Calculated properties

At the PBE+D3(BJ) level, 1T-NbSe2 (P-3m1) (-3% biaxial strain in the (0001) plane, other dimensions held) (remark: without LO-TO splitting) shows a highest-frequency Γ mode without LO–TO splitting of 323 cm⁻¹.